Simulation summary

| crystal | space group | theory | CBM effective mass [m_e] |
|---|---|---|---|
| TlHSe | P-1 | rVV10 | 0.24 |
| monoclinic Zn3In3As2PTe3 | Cm | DFT (r2SCAN) | 0.06 |